1. Al1 As2 K1 O7 [P-1, #2], at a temperature of 600 K: r2SCAN frequency at which the normalised accumulated lattice thermal conductivity reaches 50% 105 cm^-1, frequency at which the normalised accumulated lattice thermal conductivity reaches 90% 438 cm^-1
2. Cd4 O1 S3 [Pmn2_1, #31], n-type carriers: r2SCAN with spin–orbit coupling S (900 K, doping 1e+18 cm⁻³) -397 uV/K, S (900 K, doping 1e+19 cm⁻³) -209 uV/K, S (900 K, doping 1e+20 cm⁻³) -76 uV/K